Calculated properties

Formula, Space group, Case, Functional, Remark, Result
Y₆Al₂C, "Fm3̄m, no. 225", "(111) surface, film thickness 5.5 Å", HISS, doubtful: it includes the strain energy of another functional's geometry, E_surf 1.09 J/m²
PtAl₃, "Pnma, no. 62", -, LDA, -, density of states N(E) averaged over approximately E_F ± 0.4 eV 0.242 states/eV per atom
Zr₃Nb₂N₅, "C2/m, no. 12", "(100) surface, film thickness 4.6 Å", r2SCAN, -, E_surf 2.57 J/m²
Ca₅Cu₂Cd, "Fmmm, no. 69", "Sr-on-Ca substitution (9-fold site), 1-in-20 replacement", PBEsol, -, substitutional energy 0.16 eV
Ba5Pd2Bi, Fmmm, -, vdW-DF3-opt2, -, density of states N(E) averaged over approximately E_F ± 0.4 eV 0.837 states/eV per atom
tungsten diarsenide, "Cmc2₁, no. 36", "(010) surface, film thickness 11.7 Å", r2SCAN, -, average nearest-neighbor distance ⟨d_NN⟩ 2.488 Å; distance between the top and bottom atomic planes of the slab 10.79 Å; shortest interatomic contact 2.379 Å
Ti5Te4, I4/m, "Ga substituting for Ti (12-fold site), 1 in 15", PBEsol, -, density of states N(E) averaged over approximately E_F ± 0.4 eV 0.765 states/eV per atom
HfTiIr₄Zn₂, "P4/mmm, no. 123", -, TM, doubtful, density of states N(E) averaged over approximately E_F ± 0.4 eV 0.196 states/eV per atom
ScAgV₂O₇, "C2, no. 5", "W-on-vanadium substitution, 1-in-6 replacement", PBEsol+DMFT, -, largest lasting magnetic moment of any d shell in the paramagnetic regime 0.933 μ_B; maximum equal-time d-shell moment 1.595 μ_B
Ga₃AlPSb₃, "P3m1, no. 156", "(112̄0) surface, film thickness 10.5 Å", HSE06, -, electron affinity χ 3.76 eV
Sc₄InSnC₂, "P6̄m2, no. 187", -, r2SCAN, -, density of states N(E) averaged over approximately E_F ± 0.4 eV 0.365 states/eV per atom
Ba₂CaCdTi₂Se₈, "Pm, no. 6", -, HSE06, -, computed E_g 2.15 eV